Calculated properties

When CdAl4Sb4S in Cm is calculated with G0W0 from r2SCAN, the offset of the lowest direct bandgap above the fundamental bandgap in one-shot GW before excitonic corrections is 0.00 eV.

We ran G0W0 from r2SCAN on orthorhombic strontium pyrotantalate (Sr<sub>2</sub>Ta<sub>2</sub>O<sub>7</sub>) in Cmcm and found that its offset of the lowest direct bandgap above the fundamental bandgap in one-shot GW before excitonic corrections is 0.02 eV.

When beta-tellurium trioxide is calculated with G0W0 from r2SCAN, the offset of the lowest direct bandgap above the fundamental bandgap in one-shot GW before excitonic corrections is 0.03 eV.

We ran G0W0 from r2SCAN on orthorhombic LiGe<sub>2</sub>N<sub>3</sub> in Cmc2<sub>1</sub> and found that its offset of the lowest direct bandgap above the fundamental bandgap in one-shot GW before excitonic corrections is 0.00 eV.

We ran G0W0 from r2SCAN on Al2GeSe in I-42d and found that its offset of the lowest direct bandgap above the fundamental bandgap in one-shot GW before excitonic corrections is 0.20 eV.

We ran G0W0 from r2SCAN on cubic tin dioxide in Pa-3 and found that its offset of the lowest direct bandgap above the fundamental bandgap in one-shot GW before excitonic corrections is 0.11 eV.

We ran G0W0 from r2SCAN on rhombohedral NbNaN<sub>2</sub> in R-3m and found that its offset of the lowest direct bandgap above the fundamental bandgap in one-shot GW before excitonic corrections is 0.27 eV.

When tetragonal In<sub>2</sub>MgGeN<sub>4</sub> in I-42m is calculated with G0W0 from r2SCAN, the offset of the lowest direct bandgap above the fundamental bandgap in one-shot GW before excitonic corrections is 0.00 eV.